HSE06-D3(BJ)//r2SCAN+rVV10 predicts that the reaction SiH2Cl2(g) → SiHCl2* + H* (dissociative adsorption) at the two atoms of one dimer (bare Si and bare Si) on clean Si(001)-2×1 with a single P atom immediately beneath the site (2.36 nm² cell) (remark: not checked against measurements; its electronic state is in doubt) has an adsorption energy of the reactant before it reacts (negative values mean binding) of -0.58 eV and a reaction energy from separated reactants to product of -2.59 eV.
PBE0-D3(BJ)//ωB97X-D3(BJ) predicts that the gas-phase dissociation RhBr(CO)2 → Rh(CO)2 + Br (remark: not checked against measurements) has a BDE(0 K) of 3.19 eV.
r2SCAN+rVV10 predicts that a rutile TiO₂ supercell (16 formula units) with 1 Ba and 2 Ta substituting for Ti atoms (lowest arrangement found, stress-free, space group P1, the ideal rutile cell's axes a ≤ b) (remark: not checked against measurements; the rutile cell is partly reconstructed; the rutile cell can't hold a distortion that may lower it; the cell is polar, so this may be a frozen ferroelectric's response; undoped rutile TiO2 comes out much too soft; includes local shifts around the defects) has an ionic polarisation using formal charges of 23.0 μC cm⁻².
DFT (r2SCAN) predicts that a Ga atom (bonded to 4 O; 3.16 Å from the defect) at interstitial H (charge -1; as a hydroxyl; nearest metals Ga at 2.4 Å, Zn at 2.8 Å, In at 2.9 Å, Ga at 3.0 Å and Ga at 3.2 Å) in a-InGaZnO₄ (low density, 5.24 g/cc) (remark: such values missed their lab check; a learned potential made the glass; it may ionize in a larger cell; metals trap two of the electrons, and in HSE06 such forms are almost never as stable as charge +1; includes a lasting rearrangement of the glass) has a gallium-71 quadrupolar coupling C_Q of 15.2 MHz and a quadrupolar asymmetry parameter η_Q of 0.49.
rev-vdW-DF2 gives Br adlayer on the Si-terminated t-MoSi₂(112) surface (1.24 nm² cell) a φ (coverage 0.8 nm⁻²) of 4.85 eV, a Bader net charge per adsorbed species (mean) at 0.8/nm² of -0.64 e, a φ (coverage 3.2 nm⁻²) of 5.44 eV, a Bader net charge per adsorbed species (mean) at 3.2/nm² of -0.62 e, a φ (coverage 4.8 nm⁻²) of 5.67 eV and a Bader net charge per adsorbed species (mean) at 4.8/nm² of -0.61 e.
ωB97M-V without VV10//ωB97X-D3(BJ) gives gaseous SnCl3(NEtMe) (name: trichloro(ethylmethylamido)tin) a molecular dipole moment of 3.16 D.
TASK gives an As vacancy near the interface of Al2O3 on cation-terminated In0.5Ga0.5As(001) (1.9 Å into the In0.5Ga0.5As from interface 2, the lower cation-terminated (001) face of In0.5Ga0.5As against Al2O3, at a site bonded to 2 Ga + 2 In) (remark: one site in one model; a metastable level in HSE06; the defect moves or rebonds away from this site; the same calculation in HSE06 missed its lab check) a (+3/+2) charge transition level above the VBM of In₀.₅Ga₀.₅As of 0.23 eV.
r2SCAN+rVV10//rev-vdW-DF2 predicts that Rh(111) with adsorbed ZnF (remark: the same calculation in rev-vdW-DF2 missed its lab check; the slab's lower magnetic state isn't used) has an E_f [reference phases: Zn(s), HF(g), H₂(g)] of -1.08 eV.
DFT (PBEsol) gives the step edge parallel to [1-10] between (110) terraces of WSi₂ (tungsten disilicide) (C11b structure, unreconstructed, one layer high, from the vicinal (1 1 -1) surface with terraces 7.8 Å wide, second lowest-energy edge termination in PBEsol at midway chemical potentials, whose least coordinated atom is Si with 5 neighbours, stoichiometric) (remark: the same calculation in r2SCAN+rVV10 missed its lab check; the unreconstructed terrace may be unstable against steps) a ledge formation energy per edge repeat unit of 587 meV and a step line energy of 129.5 meV/Å.
transition-state theory on optB88-vdW//r2SCAN+rVV10 predicts that the reaction [C5H6O2]H* + RuCp2 → [C5H6O2]Ru(C5H5)* + CpH (RuCp2 = bis(cyclopentadienyl)ruthenium) at a full inhibitor layer of acetylacetone (enol) (bound by Hacac → C5H7O2* + ½ H2; 2.5 per nm²), less one molecule per cell, on bare Ru(0001) (1.57 nm² cell, gas at 10 Pa) (remark: not checked against measurements; from a constrained structure, not a true saddle; with estimated vibrations) has a lg(r_net / s⁻¹) per site, competing pathways excluded, T = 150 °C of -0.3, a lg(r_net / s⁻¹) per site, competing pathways excluded, T = 250 °C of -0.3 and a lg(r_net / s⁻¹) per site, competing pathways excluded, T = 350 °C of -0.3.
harmonic transition-state theory on optB88-vdW//rev-vdW-DF2 gives the reaction SiH2F2* → SiH2F* + F* on Si/Ti-terminated C54-TiSi2(131) (axes a < b < c) (remark: the same calculation in rev-vdW-DF2 missed its lab check on barriers) a log₁₀ of the forward rate constant k_f (s⁻¹) at 200 °C of 11.8, a log₁₀ of the forward rate constant k_f (s⁻¹) at 300 °C of 12.0, a log₁₀ of the forward rate constant k_f (s⁻¹) at 400 °C of 12.1, a log10(k_rev/s⁻¹) at 300 °C, per site at unit coverages of 3.3 and a log10 of the reaction probability per gas-surface collision at 300 °C of 0.0.
r2SCAN with HSE06 band edges + a polaron self-interaction correction predicts that the Ge_Se defect in zincblende zinc selenide [F-43m] (in the growth that favours it most, with chemical potentials relative to the elements of 0 eV for Ge and -1.7 eV for Se) (remark: not checked against measurements) has a formation energy in the -1 charge state with the Fermi level at the valence band maximum of 3.57 eV.
ωB97M-V without VV10//ωB97X-D3(BJ) gives gaseous BCl(OiPr) (name: chloro(isopropoxo)boron) a molecular dipole moment of 2.92 D.
scalar-relativistic LDA gives an isolated pair of neutral F and W atoms (lowest electronic state found, relative to the separate atoms) (remark: not checked against measurements; lacks spin-orbit coupling, which matters here) a pair potential V(r) at r = 1.4 Å of -0.469 eV, a pair potential V(r) at r = 1.5 Å of -3.548 eV and a pair potential V(r) at r = 1.6 Å of -5.296 eV.
ωB97X-D3(BJ) gives gaseous HfH3Cl⁻ (doublet, anion of: chlorotrihydridohafnium) an energy of zero-point vibrations of 0.422 eV, a harmonic wavenumber of the lowest-frequency vibration of 240 cm-1 and a maximum harmonic vibrational wavenumber of 1562 cm-1.
HISS predicts that interstitial H near the interface of amorphous HfO2 on monolayer WS2 (0.4 Å into the monolayer WS2 from interface 2, bonded to 1 O at charge +1, bonded to 1 Hf at charge -1) (remark: one site in one model; the same calculation in HSE06 missed its lab check) has an effective Hubbard correlation energy U of the defect at charge 0 of -3.47 eV.
transition-state theory on optB88-vdW//r2SCAN+rVV10 predicts that (cyclopentadienyl)tris(dimethylamido)hafnium adsorbed on a full inhibitor layer of 3-hexyne (bound by hexyne + H* → C6H11*; 2.5 per nm²) on amorphous HfO2 with 6.7 OH per nm² (1.19 nm² cell) (remark: not checked against measurements; one patch of a glass that a learned potential made; with estimated vibrations) has an Arrhenius E_des for intact molecular desorption at 250 °C of 0.90 eV, a lg(k_des/s⁻¹), molecular desorption, T = 150 °C of 8.3, a lg(k_des/s⁻¹), molecular desorption, T = 250 °C of 10.4 and a lg(k_des/s⁻¹), molecular desorption, T = 350 °C of 11.8.
DFT (PBEsol) gives TiO₂ anatase ((112) film at -3% biaxial strain, space group C2/c) (remark: not checked against measurements) an E(strained) − E(stress-free) of 43.6 meV per formula unit and an average in-plane stress σ_avg (> 0 for tension) of -6.9 GPa.
optB88-vdW//rev-vdW-DF2 predicts that MoI on O-precovered Mo(110) (6.2 O/nm²) (1.12 nm² cell) (remark: the same calculation in rev-vdW-DF2 missed its lab check on clean surfaces; an adsorbed state may be short-lived) has a shift in adsorption energy vs. the clean surface (positive if weaker) of 1.24 eV.
r2SCAN on HSE06 geometries predicts that the In_Si defect in diamond cubic silicon (charge 0, spin 1/2, about Cs symmetry, nucleus: Si with 4 Si at 2.35 to 2.36 Å, 3.71 Å from the atom with the most spin, mean of 2 alike) (remark: the cell is far too small for this state; the isotropic part lacks core polarization) has an isotropic hyperfine constant a(²⁹Si) of -8.12 MHz and an anisotropic HF interaction constant b for ²⁹Si (defined by A∥ = a + 2b) of -3.70 MHz.
PBE0-D3(BJ)//ωB97X-D3(BJ) predicts that the gas-phase reaction HfCpCl3 + Si(OH)(NH2)3 → Hf(OSi(NH2)3)Cl3 + CpH (second reactant: a molecular model of a silanol on nitride; surface modeled: silicon nitride) (remark: not checked against measurements; the new group bends back onto the metal, which a surface may not allow) has an enthalpy of reaction at 298 K of -23.7 kJ/mol.
ωB97X-D3(BJ) gives the gas-phase oxidative addition Rh(C2H4)(acac) + SiH2Cl2 → RhH(SiHCl2)(C2H4)(acac) (acac: acetylacetonate) (remark: the bond is only partly broken in the product) a d(Si–H) of the broken bond in the product of 1.86 Å, a Mayer bond order (MBO) of the cleaved Si–H bond in the product of 0.33, a r(Rh–Si) for the bond formed in the product of 2.23 Å, a Rh-Si Mayer BO (bond formed, product) of 0.92, a r(Rh–H) for the bond formed in the product of 1.57 Å and a Rh-H Mayer BO (bond formed, product) of 0.65.
r2SCAN+rVV10 gives a shorted capacitor of polar (Pca21) HfO2 (001) between N-ended TaN(111) electrodes (8 cation planes thick, rock-salt TaN strained to fit the film, abrupt single-domain model, polarization counted from cubic fluorite) (remark: not checked against measurements) a mean bulk cation–anion polar displacement along the out-of-plane direction of 0.29 Å.
HISS gives the (Ca_Ga–V_N) defect complex in hexagonal gallium nitride (net spin 1 μB at charge +1 and 0 μB at charge 0) (remark: such values missed their lab check) an E_rel (q = +1, from the q = 0 geometry) of 0.99 eV, a Huang-Rhys parameter for charge state +1, from the relaxed geometry of charge state 0 of 42, an effective vibrational energy ħΩ of the charge +1 state along the +1/0 configuration coordinate of 21 meV, an E_rel (q = 0, from the q = +1 geometry) of 1.04 eV, a Huang-Rhys parameter for charge state 0, from the relaxed geometry of charge state +1 of 40 and an effective vibrational energy ħΩ of the charge 0 state along the +1/0 configuration coordinate of 24 meV.
ωB97M-V//ωB97X-D3(BJ) gives the gas-phase release of a singly charged fluorine cation from BF₂(NH₃)⁺ to form BF(NH₃) (remark: not checked against measurements; a structure keeps a stray imaginary mode; a ligand is only loosely held, with no true bond) a D(0 K) of 17.61 eV.
rev-vdW-DF2 gives an ordered monolayer of the amine C6H7N (R-NH2 → RNH2*, R = phenyl) on bare (100)-oriented TiN surface (remark: not checked against measurements; a small difference, which magnifies errors) a ΔE per added molecule (3.20 → 3.74 molecules/nm², ΔE < 0 favorable) of -0.6 eV and a ΔE per added molecule (3.74 → 4.48 molecules/nm², ΔE < 0 favorable) of -0.6 eV.
RPBE//r2SCAN+rVV10 gives a full inhibitor layer of phenylphosphonic acid (bound by PhPO3H2 → PC6H6O3* + ½ H2) on clean (111) surface of copper (1.48 nm² cell, 4.7 molecules per nm²) (remark: r2SCAN+rVV10 missed its lab check on layers' densities and losses) a layer-averaged reaction energy per molecule of 0.58 eV and a reaction energy of putting back the most weakly held molecule of 2.27 eV.
DFT (r2SCAN) gives an O atom (bonded to 3 Ga; 3.84 Å from the defect) at an O vacancy holding two H (charge +2; as one H on metal and a hydroxyl; the missing O was bonded to 4 Ga; nearest metals Ga at 1.8 Å, Ga at 2.1 Å, Ga at 2.2 Å, Ga at 2.4 Å and Ga at 3.3 Å) in non-crystalline Ga₂O₃ (remark: not checked against measurements; a learned potential made the glass; without the cell's charged background, about 0.2 eV higher per unit of positive charge; with the core hole its sign may differ) an O 1s XPS binding energy shift (initial-state approximation) referenced to the mean of all O sites in the defect-free film of 0.13 eV and a change in the atom's initial-state O 1s binding energy on introducing the defect of 0.15 eV.
rev-vdW-DF2 on r2SCAN+rVV10 geometries gives one Mo atom on free-standing monolayer 1H-WS2 with a vacancy of one W and all its six S neighbours (remark: not checked against measurements; the empty opening is metastable; assumes that the spin changes freely; leaving the opening costs more) an activation energy for penetration of the sheet from the site where it lands of 0.41 eV.
ωB97M-V/SMD//B3LYP-D4 gives Si–Si bond scission by aqueous OH⁻ in Si(GeH₃)₂(OH)-SiH₃ (SiGe cluster model) (3 further explicit waters, etchant at 1 mol/L, associative path) (remark: this method missed its lab check) a ΔE‡_elec(gas) contribution to ΔG‡ (25 °C) of 20.3 kJ/mol, an implicit-solvent correction to the activation free energy at 25 °C of 28.6 kJ/mol, a ΔZPVE term in ΔG‡ (25 °C) of -1.4 kJ/mol, a finite-temperature enthalpy correction to the Gibbs free energy barrier (without ZPVE) at 25 °C of -5.7 kJ/mol and a −TΔ‡S (25 °C) of 14.6 kJ/mol.
HSE06+rVV10 on r2SCAN+rVV10 geometries gives one K atom on unsupported 1H-MoS₂ monolayer with three S columns removed around a single ring (where it lands, in a periodic sheet of 75 atoms) a HOMO level, with the atom-side vacuum level as zero of -5.32 eV and an energy of the lowest unoccupied state referenced to the atom-side vacuum level of -4.40 eV.
ωB97M-V//r2SCAN+rVV10 with a CCSD(T) cluster correction predicts that the reaction SiHCl(g) + H* → SiH2Cl* (insertion in a surface bond) at a surface Ge atom next to Ge on H-covered Si(001)-2×1 (2.36 nm² cell) (remark: not checked against measurements; a lower path may exist) has an E_a from the adsorbed state of 0.25 eV, an E_TS relative to separated reactants of -0.45 eV and a backward reaction barrier of 2.07 eV.